Calculated properties

revM06 predicts that C$_{5}$H$_{8}$S$_{3}$ (space group C2/c) has a calculated direct band gap of 5.086 eV.